With r²SCAN, we obtain for Ga2O8Si3 (P-1) a theoretical direct band gap of 4.41 eV.